Calculated properties

Calculations on a Si dangling bond (backed by three Si) (charge 0; spin moment 1 μB; 0.9 Å into the Si from the interface; nearest its centre are Si at 0.0 Å, Si at 2.3 Å and Si at 2.3 Å) in a stack of SiO2 on Si(001) under 1.5% biaxial compression with PBEsol on HSE06 geometries (remark: atoms' shifts narrowly missed their lab check; one small model of the interface) yield a defect-induced initial-state O 1s CLS of a single atom at 3.7 Å from the centre of the defect of 0.02 eV, a defect-induced initial-state Si 2p CLS of a single atom at 3.7 Å from the centre of the defect of 0.01 eV, a defect-induced initial-state Si 2p CLS of a single atom at 3.8 Å from the centre of the defect of 0.02 eV, a defect-induced initial-state Si 2p CLS of a single atom at 3.9 Å from the centre of the defect of 0.01 eV, a mean initial-state Si 2p core-level shift (CLS) in binding energy due to the defect for 3 atoms at 4.0 Å from its centre of -0.01 eV and a mean initial-state Si 2p core-level shift (CLS) in binding energy due to the defect for 2 atoms at 4.1 Å from its centre of -0.01 eV.

Calculations on the etch step (*Si)Si(OH)3 + H2O(g) + NH3(g) → *SiH + NH3(g) + Si(OH)4(g) (H2O breaking the last Si-Si back bond, with NH3 as the proton's relay; once the site has reacted with 2 H2O) on Si(110) with a single hydrogen atom chemisorbed on each first-layer silicon atom (1.25 nm² surface cell) with HSE06-D3(BJ)//r2SCAN+rVV10 with a CCSD(T) cluster correction (remark: not checked against measurements; may include the relief of strain in an etched pit) yield an energy of the separated products relative to the separated reactants of -2.45 eV, an energy change on forming the adsorbed products from the separated reactants of -3.21 eV and an energy required to desorb both gaseous products of 0.76 eV.